## rhombohedral LaAlO3, Bi on Al's site, in its lowest form at each charge
r2SCAN meta-GGA results
remark: rough, as the host's stress is far from linear; not checked against measurements
relaxation volume in charge state +2 with the Fermi level at the valence band maximum: 20.1 Å³
charge-state +2 relaxation volume, Fermi level pinned to the conduction band edge: 18.2 Å³
formation energy shift per percent of tensile biaxial (001) strain, q = +2, at EF = EV: -425 meV/%
strain coefficient of the formation energy for uniaxial stress along [100], tension positive, charge state q = +2, EF = VBM: -95 meV/%